First-principles data

Within r2SCAN meta-GGA, an In atom (bonded to 6 O; 3.53 Å from the defect) at interstitial H (charge -1; as a hydroxyl; nearest metals In at 2.4 Å, In at 2.7 Å, In at 2.7 Å, In at 2.8 Å and Zn at 2.8 Å) in amorphous In-Zn oxide (In:Zn = 2:1) (remark: such values missed their lab check, which had only other elements; a learned potential made the glass; the structure isn't a minimum in HSE06; it may ionize in a larger cell; metals trap two of the electrons, and in HSE06 such forms are almost never as stable as charge +1) is found to have a ¹¹⁵In quadrupolar coupling constant C_Q of 301 MHz and a quadrupolar asymmetry of 0.57.